Simulation summary

At the r²SCAN+rVV10 level, one N2 molecule in silicon-rich amorphous SiN:H network in which H makes up 13% of the atoms (Si52N56H16 cell) (at one cell's bottleneck, in a ring of 6 Si and 3 N atoms, centred 1.44 Å from the nearest atom of the undisturbed glass, closest contact N to N 2.18 Å, at the transition state) (remark: the glass is a bond-switching model; for the intact gas, which may also react with the glass; the gas is partly an ion, which semilocal DFT favours) shows an overall charge on the molecule by Bader partitioning of -0.34 e, a molecular bond distance d_mol of 1.140 angstrom, a maximum displacement magnitude among the glass matrix atoms of 1.87 angstrom and a strain energy E_strain of the host glass of 1.77 eV.

According to r²SCAN+rVV10, one triplet O2 molecule in a-La2Si2O7 (at one cell's bottleneck, in a ring of 2 La, 2 Si and 4 O atoms, centred 2 Å from the nearest atom of the undisturbed glass, closest contact O to O 2.37 Å, at the transition state) (remark: a learned potential made the glass; bonds of the glass change; the search can miss sites where the gas takes an electron or reacts; a lower path may be missing) has an overall charge on the molecule by Bader partitioning of -0.22 e, a spin moment on the molecule normalized to the free-molecule value of 0.89, a molecular bond distance d_mol of 1.249 angstrom, a maximum displacement magnitude among the glass matrix atoms of 0.50 angstrom and a strain energy E_strain of the host glass of 0.76 eV.

According to r²SCAN+rVV10, one HCl molecule in amorphous GeSe2 (at one cell's bottleneck, centred 2.49 Å from the nearest atom of the undisturbed glass, closest contact H to Se 2.13 Å, at the transition state) (remark: a learned potential made the glass; one of the path's saddles is unconfirmed, so the barrier may be too low) has an overall charge on the molecule by Bader partitioning of -0.10 e, a molecular bond distance d_mol of 1.331 angstrom, a maximum displacement magnitude among the glass matrix atoms of 0.84 angstrom and a strain energy E_strain of the host glass of 0.53 eV.

At the r²SCAN+rVV10 level, one H2 molecule in a-In2O3 (at one cell's lowest site, centred 2.14 Å from the nearest atom of the undisturbed glass, closest contact H to O 1.98 Å, at rest) (remark: a learned potential made the glass; for the intact gas, which may also react with the glass) shows an overall charge on the molecule by Bader partitioning of -0.02 e, a molecular bond distance d_mol of 0.751 angstrom, a maximum displacement magnitude among the glass matrix atoms of 0.14 angstrom and a strain energy E_strain of the host glass of 0.08 eV.

At the r²SCAN+rVV10 level, one N2 molecule in amorphous SiOₓ with x = 1.5 (modelled as Si44O66) (at one cell's bottleneck, in a ring of 10 Si and 9 O atoms, centred 2.48 Å from the nearest atom of the undisturbed glass, closest contact N to O 2.71 Å, at the transition state) (remark: the glass is a bond-switching model) shows an overall charge on the molecule by Bader partitioning of -0.01 e, a molecular bond distance d_mol of 1.111 angstrom, a maximum displacement magnitude among the glass matrix atoms of 0.20 angstrom and a strain energy E_strain of the host glass of 0.10 eV.

At the r²SCAN+rVV10 level, one H2O molecule in amorphous GeO2 (at one cell's bottleneck, in a ring of 11 Ge and 11 O atoms, centred 2.18 Å from the nearest atom of the undisturbed glass, closest contact H to O 1.89 Å, at the transition state) (remark: a learned potential made the glass) shows an overall charge on the molecule by Bader partitioning of 0.01 e, a max. bond length (molecule) of 0.972 angstrom, a maximum displacement magnitude among the glass matrix atoms of 0.55 angstrom and a strain energy E_strain of the host glass of 0.37 eV.

According to r²SCAN+rVV10, one N2 molecule in a-LaAlO3 (at one cell's lowest site, centred 2.43 Å from the nearest atom of the undisturbed glass, closest contact N to O 2.57 Å, at rest) (remark: a learned potential made the glass; bonds of the glass change) has an overall charge on the molecule by Bader partitioning of -0.15 e, a molecular bond distance d_mol of 1.118 angstrom, a maximum displacement magnitude among the glass matrix atoms of 0.92 angstrom, a strain energy E_strain of the host glass of 0.43 eV and a host distortion energy retained after the gas is removed of 0.04 eV.

At the r²SCAN+rVV10 level, one CO molecule in amorphous TiSi2O6 (at one cell's lowest site, centred 3.06 Å from the nearest atom of the undisturbed glass, closest contact C to O 2.88 Å, at rest) (remark: a learned potential made the glass) shows an overall charge on the molecule by Bader partitioning of -0.02 e, a molecular bond distance d_mol of 1.138 angstrom, a maximum displacement magnitude among the glass matrix atoms of 0.06 angstrom and a strain energy E_strain of the host glass of 0.01 eV.

According to r²SCAN+rVV10, one HCl molecule in a-GeS2 (at one cell's lowest site, centred 3.38 Å from the nearest atom of the undisturbed glass, closest contact H to S 2.23 Å, at rest) (remark: a learned potential made the glass; for the intact gas, which may also react with the glass) has an overall charge on the molecule by Bader partitioning of -0.05 e, a molecular bond distance d_mol of 1.310 angstrom, a maximum displacement magnitude among the glass matrix atoms of 0.11 angstrom and a strain energy E_strain of the host glass of 0.02 eV.

At the r²SCAN+rVV10 level, one triplet O2 molecule in amorphous MgSiO3 (at one cell's lowest site, centred 2.73 Å from the nearest atom of the undisturbed glass, closest contact O to Mg 2.68 Å, at rest) (remark: a learned potential made the glass; the search can miss sites where the gas takes an electron or reacts) shows an overall charge on the molecule by Bader partitioning of -0.07 e, a spin moment on the molecule normalized to the free-molecule value of 0.97, a molecular bond distance d_mol of 1.227 angstrom, a maximum displacement magnitude among the glass matrix atoms of 0.08 angstrom and a strain energy E_strain of the host glass of 0.03 eV.